Calculated properties

Within r²SCAN, CsEu(BH$_4$)$_3$ (P2$_1$2$_1$2) is found to have an E$_{form}$ of -0.4 eV per atom.

Within r²SCAN+rVV10, CeNdBr$_5$ (P2$_1$/m) is found to have an E$_{form}$ of -2.1 eV per atom.

MgZrBi (P4/nmm) was studied in r²SCAN, where its E$_{form}$ equals -0.4 eV per atom.

Within r²SCAN, PuRuSb (P$\bar{6}$2m) is found to have an E$_{form}$ of -0.6 eV per atom.

Within r²SCAN, YPd8Zn2 (C2/m) is found to have an E$_{form}$ of -0.5 eV per atom.

Ca2Fe3B5 (C2) was studied in r²SCAN, where its E$_{form}$ equals -0.2 eV per atom.

Within r²SCAN, V$_6$Mn$_5$Fe (Immm) is found to have an E$_{form}$ of -0.2 eV per atom.

G-type Pr$_2$Si$_2$O$_7$ was studied in r²SCAN, where its E$_{form}$ equals -3.4 eV per atom.

LaCrReO$_6$ (P$\bar{3}$1c) was studied in r²SCAN+U, where its E$_{form}$ equals -2.6 eV per atom.

Ti$_3$Fe$_4$Ge$_4$ (Immm) was studied in r²SCAN, where its E$_{form}$ equals -0.3 eV per atom.

ScAgZnAl (F$\bar{4}$3m) was studied in r²SCAN, where its E$_{form}$ equals -0.3 eV per atom.

Pd8Al2Bi (Cm) was studied in r²SCAN, where its E$_{form}$ equals -0.5 eV per atom.

Sr8Rh3TaO16 (I-4) was studied in r²SCAN, where its E$_{form}$ equals -2.5 eV per atom.

Within r²SCAN+rVV10, Rb2UPuSe6 (Fm-3m) is found to have an E$_{form}$ of -1.4 eV per atom.

TlPb$_2$PuCl$_8$ (P2/m) was studied in r²SCAN+U, where its E$_{form}$ equals -1.7 eV per atom.

CeAm$_3$As$_4$ (Cmmm) was studied in r²SCAN+rVV10, where its E$_{form}$ equals -1.4 eV per atom.

Within r²SCAN, ZrTiCo$_4$ (F$\bar{4}$3m) is found to have an E$_{form}$ of -0.2 eV per atom.

TmBiCl$_6$ (C2) was studied in r²SCAN+rVV10, where its E$_{form}$ equals -1.9 eV per atom.

Within r²SCAN+U, Cu$_3$GaV$_4$O$_{14}$ (P1) is found to have an E$_{form}$ of -1.9 eV per atom.

La$_5$Pd$_5$Pt$_2$ (C2/m) was studied in r²SCAN, where its E$_{form}$ equals -0.9 eV per atom.

Nb3Co3C (Fd-3m) was studied in r²SCAN, where its E$_{form}$ equals -0.3 eV per atom.

Al$_2$Sn$_2$Se$_5$ (C2/m) was studied in r²SCAN+rVV10, where its E$_{form}$ equals -0.6 eV per atom.

C12H10BiI3N2 (P-1) was studied in r²SCAN+rVV10, where its E$_{form}$ equals -0.1 eV per atom.

LiV$_2$Br$_6$ (P$\bar{3}$1m) was studied in r²SCAN+U+rVV10, where its E$_{form}$ equals -1.2 eV per atom.

La2NiPd3Al2 (P3m1) was studied in r²SCAN, where its E$_{form}$ equals -0.8 eV per atom.

K$_2$Na$_2$Eu$_4$Nb$_2$O$_{13}$ (C2/c) was studied in r²SCAN, where its E$_{form}$ equals -2.8 eV per atom.

Within r²SCAN+rVV10, C8H16BaN4O9S2 (P-1) is found to have an E$_{form}$ of -0.8 eV per atom.

Y$_6$As$_3$TeS$_2$ (C2/m) was studied in r²SCAN, where its E$_{form}$ equals -1.9 eV per atom.

Within r²SCAN, Ba$_3$InGa$_4$ (C2/m) is found to have an E$_{form}$ of -0.5 eV per atom.

Sc$_2$Fe$_3$Rh (P6$_3$/mmc) was studied in r²SCAN, where its E$_{form}$ equals -0.4 eV per atom.

Sr2Ca3Ag2 (C2/m) was studied in r²SCAN, where its E$_{form}$ equals -0.2 eV per atom.

SrY$_3$Ir (P2$_1$/m) was studied in r²SCAN, where its E$_{form}$ equals -0.4 eV per atom.